{"formula": "Zr3CN2", "sg": "P-3m1, #164", "case": "substitutional tantalum impurity at the zirconium site (Ta_Zr) (next to 3 C and 3 N), on 1 of 12 sublattice sites", "xc": "PBE", "remark": "doubtful: it includes the strain energy of another functional's geometry", "ΔE_sub [eV]": 1.11}
{"formula": "Mg16ScAl12", "sg": "I-43m, #217", "case": "substitutional silver impurity at the magnesium site (Ag_Mg) (16-fold site), on 1 of 16 sublattice sites", "xc": "r2SCAN", "remark": "doubtful", "ΔE_sub [eV]": 0.14}
{"formula": "PdTa2N3Br3", "sg": "Cm, #8", "case": "substitutional tellurium impurity at the bromine site (Te_Br) (site 3 of 3), on 1 of 9 sublattice sites", "xc": "r2SCAN", "remark": "doubtful: it includes the strain energy of another functional's geometry", "ΔE_sub [eV]": 1.52}
{"formula": "Ba2LaRuO6", "sg": "R-3", "case": "Ca substituting for La, 1 in 4", "xc": "PET-OMat-S (machine-learned potential)", "ΔE_sub [eV]": 1.76}
{"formula": "Li4La2TlIn", "sg": "R-3m, #166", "case": "substitutional zinc impurity at the thallium site (Zn_Tl), on 1 of 4 sublattice sites", "xc": "PBE", "ΔE_sub [eV]": 1.13}
{"formula": "wurtzite cuprous iodide", "sg": "P63mc, #186", "case": "substitutional selenium impurity at the iodine site (Se_I), on 1 of 18 sublattice sites", "xc": "PBE", "ΔE_sub [eV]": 0.21}
{"formula": "TiWAl6", "sg": "C2/m, #12", "case": "substitutional indium impurity at the aluminum site (In_Al) (next to 8 Al, 2 Ti and 2 W), on 1 of 18 sublattice sites", "xc": "AM05", "remark": "doubtful: it includes the strain energy of another functional's geometry", "ΔE_sub [eV]": 1.12}
{"formula": "α2-Ti3Ga", "case": "substitutional aluminum impurity at the gallium site (Al_Ga), on 1 of 6 sublattice sites", "xc": "r2SCAN", "ΔE_sub [eV]": 0.21}
{"formula": "Mg3GaAlO6", "sg": "R3m", "case": "F substituting for O (site 4 of 6), 1 in 24", "xc": "SevenNet-l3i5 (machine-learned potential)", "ΔE_sub [eV]": 1.48}
{"formula": "YN (yttrium mononitride)", "sg": "P63/mmc, #194", "case": "substitutional oxygen impurity at the nitrogen site (O_N), on 1 of 24 sublattice sites", "xc": "AM05", "remark": "doubtful: it includes the strain energy of another functional's geometry", "ΔE_sub [eV]": -2.79}
{"formula": "MoC (molybdenum monocarbide)", "sg": "P63/mmc, #194", "case": "substitutional indium impurity at the molybdenum site (In_Mo), on 1 of 18 sublattice sites", "xc": "PET-OMAD-S (machine-learned potential)", "ΔE_sub [eV]": 4.19}
{"formula": "zinc blende indium(III) nitride", "case": "substitutional carbon impurity at the nitrogen site (C_N), on 1 of 16 sublattice sites", "xc": "r2SCAN", "ΔE_sub [eV]": 3.16}
{"formula": "2H-molybdenum(IV) sulfide", "sg": "P63/mmc, #194", "case": "substitutional aluminum impurity at the molybdenum site (Al_Mo), on 1 of 8 sublattice sites", "xc": "rVV10", "ΔE_sub [eV]": 2.88}
{"formula": "SrTiO3 (strontium titanium oxide)", "sg": "P4/mmm, #123", "case": "substitutional yttrium impurity at the strontium site (Y_Sr), +1% biaxial strain in the (001) plane, 1/6 doping", "xc": "SevenNet-0 (machine-learned potential)", "ΔE_sub [eV]": -0.38}
{"formula": "WMoS2Te2", "sg": "P-6m2, #187", "case": "substitutional rhenium impurity at the molybdenum site (Re_Mo), biaxially strained by -1.6% in the ordered crystal's own (0001) plane, 1 out of 4", "xc": "rVV10", "ΔE_sub [eV]": 1.67}
{"formula": "InGaZnO4 (indium gallium zinc oxide)", "sg": "R3m, #160", "case": "substitutional cadmium impurity at the gallium site (Cd_Ga), on 1 of 4 sublattice sites", "xc": "r2SCAN", "ΔE_sub [eV]": 4.06}
{"formula": "ordered Ge1.5Si1.5N4", "sg": "Pm, #6", "case": "substitutional selenium impurity at the nitrogen site (Se_N) (site 6 of 8), on 1 of 16 sublattice sites", "xc": "PBE", "remark": "doubtful", "ΔE_sub [eV]": 4.35}
{"formula": "GaAl5As4Sb2", "sg": "P1, #1", "case": "substitutional germanium impurity at the aluminum site (Ge_Al) (site 3 of 5), on 1 of 10 sublattice sites", "xc": "SevenNet-0 (machine-learned potential)", "ΔE_sub [eV]": 1.03}
{"formula": "ordered In0.5Al0.5N", "sg": "R3m, #160", "case": "substitutional selenium impurity at the nitrogen site (Se_N) (next to 1 Al and 3 In), on 1 of 14 sublattice sites", "xc": "LAK", "remark": "doubtful: it includes the strain energy of another functional's geometry", "ΔE_sub [eV]": 3.48}
{"formula": "CdHgSeTe", "sg": "R3m", "case": "Al substituting for Cd, 1 in 7", "xc": "PET-OMat-S (machine-learned potential)", "ΔE_sub [eV]": -0.01}
{"formula": "Hf2PtNiGe2", "sg": "P-4m2, #115", "case": "substitutional copper impurity at the nickel site (Cu_Ni), on 1 of 4 sublattice sites", "xc": "PBEsol", "remark": "doubtful: it includes the strain energy of another functional's geometry", "ΔE_sub [eV]": 1.55}
{"formula": "Pt4GeSi3", "sg": "Pm", "case": "Sb substituting for Si (site 3 of 3), 1 in 12", "xc": "r2SCAN", "remark": "doubtful: it includes the strain energy of another functional's geometry", "ΔE_sub [eV]": 1.28}
{"formula": "CaPd2Ge2", "sg": "I4/mmm, #139", "case": "substitutional lead impurity at the germanium site (Pb_Ge), on 1 of 10 sublattice sites", "xc": "SevenNet-0 (machine-learned potential)", "ΔE_sub [eV]": 0.79}
{"formula": "rock-salt NaF", "sg": "Fm-3m", "case": "K substituting for Na, 1 in 16", "xc": "PBEsol+D3(BJ)", "ΔE_sub [eV]": 0.30}